Computed values

formula & case & method & remark & energy relative to AbA Bc stacking [meV per unit cell] & interlayer spacing between the facing atomic planes [Å] & electrostatic potential step (vacuum above minus below) [mV] \\
\hline
parallel bilayer of boron phosphide on MoS2 midway between AbA Bc and AbA Ca stacking & sites lettered from the bottom, anions in capitals, strained to a common lattice & LDA & not checked against measurements & 30.09 & 3.369 & 238.3 \\